A vanadium interstitial defect in zinc-blende SiGe (an ordered alloy, charge +2, spin 3/2, about Td symmetry, nucleus: Ge with 4 Si at 2.39 to 2.40 Å, 4.91 Å from the atom with the most spin, mean of 4 alike) was studied in DFT-HSE06, where its Voronoi spin population of the atom equals 0.017 electrons, its Ns↑ − Ns↓ in the atom's PAW sphere equals 0.003 electrons, its PAW-sphere p spin population of the atom equals 0.008 electrons and its integrated d spin density inside the atomic PAW sphere equals 0.001 electrons.

Ni_Ti in tetragonal strontium titanate (net spin 0 μB at charge 0 and 1 μB at charge -1) was studied in DD-r²SCAN (remark: one charge is never the lowest (negative U); depends on the cell's size; may include a distortion of the host itself), where its ΔQ (0/-1) equals 2.91 amu^½ Å and its largest single-atom relaxation between charge states 0 and -1 equals 0.20 Å.

N2O on Ge(100)(2×1) with a single OH and a single H on each dimer, the OH groups aligned on one side of the row (coverage 0.78 per nm², intact) was studied in r²SCAN+rVV10 (remark: not checked against measurements; at best metastable, as a reacted form is lower in r2SCAN+rVV10), where its adsorption energy, defined as E(adsorbate/surface) − E(surface) − E(free adsorbate) equals -0.30 eV.

Li_Ga in GaSb (gallium antimonide) (with the pure elements as reservoirs) was studied in r²SCAN+rVV10 with HSE06 band edges (remark: an unsure finite-size correction; not checked against measurements), where its E_form (EF at midgap) equals 0.37 eV and its equilibrium charge state for a mid-gap Fermi level equals -2 e.